DFT results

| compound | symmetry | case | method | remark | electron affinity [eV] |
|---|---|---|---|---|---|
| rhombohedral NaYF4 (sodium yttrium fluoride) | R-3m | (11-20) face, 5.9 Å film | GGA-PBEsol | - | 2.1 |
| Bi4Te3S3 | - | ultrathin sheet | GGA-PBEsol | - | 5.1 |
| orthorhombic SiSn (010) | Imm2 | 7.4 Å film, hydrogen-capped | GGA-PBE | - | 3.8 |
| monoclinic BiSbSeTe2 | P2/m | ultrathin sheet, 2 layers | r2SCAN+D3(BJ) | - | 4.4 |
| zincblende hafnium carbide (110) | F-43m | 7.1 Å film | GGA-PBEsol | - | 3.1 |
| rhombohedral Ga2TeSe | R3m | ultrathin sheet, 3 layers | GGA-PBE | doubtful | 3.9 |
| monoclinic CdMg5O6 (100) | C2/m | 13.9 Å film | r²SCAN | - | 3.0 |
| Ba2ZnMoO6 | Fm-3m | (110) surface, 11.6 Å film | GGA-PBEsol | - | 3.3 |
| Ga8TeSe3S4 | - | ultrathin sheet | LDA | doubtful | 4.2 |
| tetragonal Sc2YN3 (110) | I4/mmm | 6.9 Å film | GGA-PBEsol | - | 3.2 |
| zinc-blende SiGe | F-43m | (110) surface, 11.8 Å film, hydrogen-capped | PBE0@PBE | - | 2.9 |
| tetragonal AgO4I (110) | I-42m | 14.7 Å film | HSE06@PBE | - | 6.0 |
| rhombohedral GeSb2Te4 (GST124) | R3m | ultrathin sheet, 1 layer | vdW-DF2 | doubtful | 4.8 |
| brucite (MgH2O2) | - | ultrathin sheet, 2 layers | PBEsol+D3 | - | 0.3 |
| monoclinic Al3GaN4 (010) | Cm | 7.8 Å film | HSE06@PBE | - | 2.9 |
| TiSiC2 | P3m1 | (11-20) surface, 9.7 Å film | GGA-PBE | - | 3.3 |